DFT results

formula & functional & remark & log10 of the forward rate constant in s⁻¹ at 200 °C, per site at unit coverages & log10 of the forward rate constant in s⁻¹ at 300 °C, per site at unit coverages & log10 of the forward rate constant in s⁻¹ at 400 °C, per site at unit coverages & base-10 logarithm of the per-site reverse rate constant in s⁻¹ at 300 °C and unit coverages \\
\hline
RhCl3* + AlCl2* → AlCl3* + RhCl2* step on the (110) surface of RhAl with mixed Al/Rh termination & harmonic transition-state theory on rev-vdW-DF2 & this method missed its lab check on barriers; the path may rise further; only an estimate, as no saddle converged & 8.1 & 8.8 & 9.3 & 2.7 \\